## SrAg2Si2 (space group I4/mmm), La_Sr, 1 in 5
DFT (PBEsol) results
substitutional energy: -0.9 eV

## Nb3Cr (space group Fm-3m), V_Nb⁰ (next to 4 Cr and 4 Nb), 32-atom cell
LAK results
average DOS within approximately ±0.4 eV of the Fermi level: 1.086 states/eV per atom

## half-Heusler MgPdSb (110) surface (space group F-43m), 6.6 Å film
HSE06 hybrid DFT results
work function φ: 4.4 eV

## β-zirconium(IV) molybdate, W_Mo, 1 in 8
TASK results
calculated largest spacing between adjacent energy levels near the Fermi level: 3.778 eV
calculated E_gap (HOMO-LUMO): 3.778 eV

## VP4 (vanadium tetraphosphide) (space group C2/m), (001) face, 9.8 Å film
r²SCAN-L results
work function φ: 5.2 eV

## PtAgO2 (001) surface (space group P2/m), 19.5 Å film
r²SCAN+SOC results
work function φ: 5.6 eV

## PbSi4O9 (space group P-6c2)
DFT (PBEsol) results
E_form: -2.6 eV per atom

## RbK2H2F (space group I4/mmm)
MS0 results
electron band mass: 0.85 m_0

## FrAsSe3 (100) surface (space group P21), 19.8 Å film
DFT (PBEsol) results
specific surface energy: 0.3 J/m²

## In3Ga3SeTe5 (space group Cm), ultrathin sheet, 1 layer
rVV10 results
remark: doubtful
electron affinity (EA): 4.0 eV

## YTaN2 (space group Pnma), Bi_Y, 1 in 8
PET-OMAD-S (machine-learned potential) results
substitutional energy: 6.2 eV

## RbKNaReO4 (space group I-4)
SCAN+rVV10 results
E_form: -1.8 eV per atom

## ilmenite-type ZnTiO3 (space group R-3), Ni substituting for Zn, 1 in 8
r²SCAN+rVV10 results
total spin moment ms of the cell: 2 μB
maximum site-projected spin moment: 1.666 μB

## ZrPd5Ag2 (100) surface (space group I4/mmm), 6.0 Å film
HSE12 results
work function φ: 4.5 eV

## PbMn2Cl6 (10-11) surface (space group P-31m), 12.4 Å film
r²SCAN+rVV10 results
maximum site-projected spin moment: 4.553 μB

## Tl2ZrSe3 (010) surface (space group P21/m), 8.0 Å film
PET-OMAD-S (machine-learned potential) results
specific surface energy: 0.3 J/m²

## hexagonal cadmium(II) telluride, Cu_i⁰, 36-atom cell, Te-rich
r2SCAN meta-GGA results
remark: doubtful
defect formation enthalpy ΔHf: 2.0 eV

## Sn3GeO5 (space group P21), V_Sn⁰ (site 3 of 3), 36-atom cell
HSE06 hybrid DFT results
mean radial displacement of the defect's first coordination shell (positive outward): 0.287 Å
maximum host-atom displacement Δr_max: 1.025 Å

## Sc4Ru3Si, slab cut parallel to the (110) plane, about 9 Å thick (on the ordered crystal's own axes)
DFT (PBEsol) results
work function φ: 4.2 eV

## ZrCoPt2 (100) surface (space group I4/mmm), 7.8 Å film
HSE06 hybrid DFT results
remark: doubtful: it includes the strain energy of another functional's geometry
specific surface energy: 2.3 J/m²

## Sn2Si7C3 (space group Cm)
PET-OMat-S (machine-learned potential) results
S-wave velocity of the polycrystalline material: 2.785 km s⁻¹
elastic Debye temperature θD: 365.1 K

## Cd6SSe4Te (space group C2), (100) surface, 12.9 Å film
HSE06 hybrid DFT results
electron affinity (EA): 4.2 eV

## alpha-plumbic oxide (space group Pbcn), P_O, 1 in 16
r2SCAN meta-GGA results
lattice parameter along the a axis: 4.969 Å
lattice parameter b: 6.325 Å
lattice parameter c: 5.706 Å
⟨dNN⟩ (dopant site, 3-fold coordination): 2.242 Å
ΔV/V (per-atom volumes): 8.817 %

## ordered Ga2P0.5Sb0.5Bi (space group P-42m)
PET-OMat-S (machine-learned potential) results
compression modulus: 44 GPa

## V5Cr (space group P63/mmc)
DFT (PBEsol) results
average DOS within approximately ±0.4 eV of the Fermi level: 0.725 states/eV per atom
modulus of rigidity (Hill average): 76.90 GPa
VRH Young's modulus: 204.9 GPa
single-crystal elastic constant C11: 312.0 GPa
single-crystal elastic constant C12: 134.2 GPa
single-crystal elastic constant C13: 160.4 GPa

## Ag4CdGe2S7 (space group Cc), Si_S (site 7 of 7), 1 in 14
DFT (PBEsol) results
substitutional energy: 2.1 eV

## Ba2LaRuO6 (space group R-3), Pt substituting for Ru, 1 in 4
DFT (PBEsol) results
remark: not the ground state
substitutional energy: 1.4 eV

## ZrPtSi2 (space group Cmcm)
MACE-MPA-0 (machine-learned potential) results
lowest Γ-point phonon frequency excluding acoustic modes (imaginary reported as negative): 74.12 1/cm

## CoCrAs2 (100) surface (space group Pmn21), 6.9 Å film
HSEsol results
average DOS within approximately ±0.4 eV of the Fermi level: 0.319 states/eV per atom
spin polarization near EF: 5.35 %
maximum site-projected spin moment: 3.382 μB

## ordered YGa1.5Al1.5 (10-11) surface (space group R-3m), 10.4 Å film
r2SCAN meta-GGA results
work function φ: 3.5 eV

## Mg2LaAu4Zn (space group R-3m)
r²SCAN+D3(BJ)-ATM results
average DOS within approximately ±0.2 eV of the Fermi level: 0.458 states/eV per atom

## RbNaMgO2, slab cut parallel to the (001) plane, about 9 Å thick (on the ordered crystal's own axes)
HSEsol+SOC results
E_vac − E_VBM: 4.3 eV